| crystal | system | method | remark | result |
|---|---|---|---|---|
| MoF₆ on the (110) surface of molybdenum precovered with 5.3 NH species per nm² | 1.12 nm² surface supercell | rev-vdW-DF2 | the layer rearranges into a higher form than its reference, and a lower one may exist | minimum adsorbate–surface F–Mo distance 2.11 Å; longest Mo-F bond length in the adsorbate 2.08 Å |
| atomic F adsorbed on Mo/N-terminated β-Mo2N(001) | - | rev-vdW-DF2 | - | minimum adsorbate–surface F–Mo distance 1.92 Å |